Calculated properties

According to HSE06, the (11-1) face of ordered CuAlTe0.5S1.5 (C2) (Cu termination above 2 S, from the bulk band edges) has an IP of 6.27 eV.

According to r2SCAN+U, the (001) face of CoSO4 (Cmcm) (half a layer of Co termination above O) has a Co surface-atom displacement along the outward normal, referenced to the slab center of -0.35 angstrom.

According to r2SCAN with HSE06 band edges, Cd vacancy in CdZnS2 (P-4m2) (in the growth that favours it most) (remark: further charges may be stable) has a defect formation energy of the +4 charge state for EF at the valence band edge of 1.79 eV, a defect formation energy of the +2 charge state for EF at the valence band edge of 1.19 eV, a defect formation energy of the 0 charge state for EF at the valence band edge of 2.42 eV, a defect formation energy of the -1 charge state for EF at the valence band edge of 3.16 eV and a defect formation energy of the -2 charge state for EF at the valence band edge of 4.34 eV.

According to HSE06, magnesium substituting for indium in CdIn4As4S (R3m) (Wyck. 3a, frac. coords. 0 0 0.4) has a (0/−1) thermodynamic transition level above the valence band edge of 0.04 eV and a (0/−1) thermodynamic transition level below the conduction band edge of 0.44 eV.